Computed values

According to LAK on r2SCAN geometries, an In atom (bonded to 5 O; to 6 O without the defect; 4.00 Å from the defect) at interstitial H (charge -1; as a hydroxyl; nearest metals In at 2.6 Å, In at 2.7 Å, In at 2.7 Å, In at 2.8 Å and In at 2.9 Å) in amorphous-phase In2O3 (remark: such values missed their lab check, which had only other elements; a learned potential made the glass; it may ionize in a larger cell; metals trap two of the electrons, and in HSE06 such forms are almost never as stable as charge +1) has a ¹¹⁵In nuclear quadrupole coupling constant (C_Q) of 106 MHz. At the LAK on r2SCAN geometries level, an In atom (bonded to 5 O; 3.76 Å from the defect) at interstitial H (charge -1; as a hydroxyl; nearest metals In at 2.3 Å, Zn at 2.4 Å, In at 2.5 Å, Zn at 2.5 Å and In at 2.7 Å) in amorphous indium gallium zinc oxide with an atomic ratio of In:Ga:Zn = 4:1:1 (remark: such values missed their lab check, which had only other elements; a learned potential made the glass; it may ionize in a larger cell; metals trap two of the electrons, and in HSE06 such forms are almost never as stable as charge +1) shows a ¹¹⁵In nuclear quadrupole coupling constant (C_Q) of 151 MHz. At the LAK on r2SCAN geometries level, an In atom (bonded to 5 O; 2.88 Å from the defect) at an O vacancy (charge +2; the missing O was bonded to 3 In and 1 Zn; nearest metals In at 2.1 Å, Zn at 2.2 Å, In at 2.4 Å, In at 2.9 Å and Ga at 3.0 Å) in amorphous InGaZnO4 (remark: such values missed their lab check, which had only other elements; a learned potential made the glass) shows a ¹¹⁵In nuclear quadrupole coupling constant (C_Q) of -285 MHz. At the LAK on r2SCAN geometries level, an In atom (bonded to 7 O; to 6 O without the defect; 3.31 Å from the defect) at interstitial H (charge -1; as a hydroxyl; nearest metals Ga at 2.4 Å, Zn at 2.5 Å, Ga at 2.8 Å, Ga at 2.9 Å and In at 3.0 Å) in amorphous indium gallium zinc oxide with an atomic ratio of In:Ga:Zn = 4:2:3 (remark: such values missed their lab check, which had only other elements; a learned potential made the glass; it may ionize in a larger cell; metals trap two of the electrons, and in HSE06 such forms are almost never as stable as charge +1; includes a lasting rearrangement of the glass) shows a ¹¹⁵In nuclear quadrupole coupling constant (C_Q) of -223 MHz. At the HSE06 on r2SCAN geometries level, an In atom (bonded to 6 O at 2.12 to 2.34 Å) in amorphous indium gallium zinc oxide with an atomic ratio of In:Ga:Zn = 3:1:2 (pristine structure from quench run 4) (remark: such values missed their lab check, which had only other elements; a learned potential made the glass) shows a ¹¹⁵In nuclear quadrupole coupling constant (C_Q) of -171 MHz. At the LAK on r2SCAN geometries level, an In atom (with a share of the trapped electrons; neighbours O at 2.11, 2.14, 2.14 and 2.60 Å; nearest metal In at 2.75 Å; 3.91 Å from the defect) at an O vacancy holding one H (charge -1; as H on metal; the missing O was bonded to 4 Ga; nearest metals Ga at 1.7 Å, Ga at 2.0 Å, Ga at 2.2 Å, Ga at 2.2 Å and Ga at 3.3 Å) in amorphous In-Ga oxide (In:Ga = 1:2) (remark: such values missed their lab check, which had only other elements; a learned potential made the glass; it may ionize in a larger cell; metals trap two of the electrons, and in HSE06 such forms are almost never as stable as charge +1) shows a ¹¹⁵In nuclear quadrupole coupling constant (C_Q) of -225 MHz and an electric-field-gradient (EFG) asymmetry η of 0.65. According to LAK on r2SCAN geometries, an In atom (bonded to 5 O at 2.07 to 2.30 Å) in amorphous In-Ga-Zn oxide (In:Ga:Zn = 2:1:1) (defect-free, quenched sample 3) (remark: such values missed their lab check, which had only other elements; a learned potential made the glass) has a ¹¹⁵In nuclear quadrupole coupling constant (C_Q) of -197 MHz.